Task: estimate the r2SCAN result for Ca<sub>3</sub>Ni<sub>2</sub>Si<sub>4</sub> (C2/m, No. 12).
Answer: N_3d(E<sub>F</sub>) of Ca in states/(eV·Ca atom) 0.32, N_3d(E<sub>F</sub>) of Ni in states/(eV·Ni atom) 0.48 and N_3p(E<sub>F</sub>) of Si in states/(eV·Si atom) 0.37